rVV10 run on monoclinic TaPt2S3TeSe2 [Cm] finished: formation energy from the elements = -0.5 eV/atom
PET-OMat-S (machine-learned potential) run on Ag3Ga [Pm-3m] finished: formation energy from the elements = 0.0 eV/atom